| Formula | System | Method | Remark | Result |
|---|---|---|---|---|
| perovskite-phase BaTiO$_{3}$ with 2 nitrogen substituted for oxygen and 1 oxygen vacancy for every 8 formula units | energetically preferred among sampled configurations, mechanically free, P1 structure | r²SCAN+rVV10 | not checked against measurements | average bond length d$_{av}$ of Ba 2.833 Å; shortest Ba–X bond (X = any bonded atom) 2.688 Å; effective coordination number (ECoN) of Ba 11.3; largest deviation of Ba from its ideal lattice site 0.12 Å; average bond length d$_{av}$ of Ti 1.950 Å; shortest Ti–X bond (X = any bonded atom) 1.791 Å |
| perovskite BaTiO$_{3}$ with 1 K at Ba sites and 1 Nb at Ti sites among 8 formula units | space group Cm, single quasi-random configuration, relaxed stress-free cell | r²SCAN+rVV10 | not checked against measurements | average bond length d$_{av}$ of Ba 2.828 Å; shortest Ba–X bond (X = any bonded atom) 2.735 Å; effective coordination number (ECoN) of Ba 11.9; largest deviation of Ba from its ideal lattice site 0.13 Å; average bond length d$_{av}$ of K 2.846 Å; shortest K–X bond (X = any bonded atom) 2.790 Å |